Computed values

As4HfPd4TiZr (Pm, No. 6) was studied in r²SCAN, where its ρλ along the worst axis equals 204 ×10⁻¹⁶ Ω m².